First-principles data

hexagonal lanthana, Cu on the La site, charge +1, spin 1/2, about C1 symmetry, nucleus: La with 7 O at 2.33 to 2.81 Å, 2.81 Å from the atom with the most spin / HSE06 (remark: a lower, rearranged state exists; the isotropic part lacks core polarization) / principal ¹³⁹La hyperfine value (smallest in size): -10.9 MHz / principal ¹³⁹La hyperfine value (middle in size): -12.3 MHz / principal ¹³⁹La hyperfine value (largest in size): -14.2 MHz